Within rev-vdW-DF2, SiCl3 adsorbed on Ir(111) is found to have a minimum adsorbate–surface Si–Ir distance of 2.29 Å, a minimum adsorbate–surface Cl–Ir distance of 2.50 Å and a longest Cl–Si bond in the adsorbed species of 2.21 Å.

Within rev-vdW-DF2, adsorbed SiCl2CH3 on the Si-terminated (011) facet of IrSi (axes chosen so that b < a < c) is found to have a minimum adsorbate–surface Si–Ir distance of 2.28 Å, a minimum adsorbate–surface Cl–Si distance of 2.47 Å, a length of the C–H bond in the adsorbed state of 1.10 Å, a length of the C–Si bond in the adsorbed state of 1.86 Å and a longest Si–Cl bond in the adsorbed species of 2.25 Å.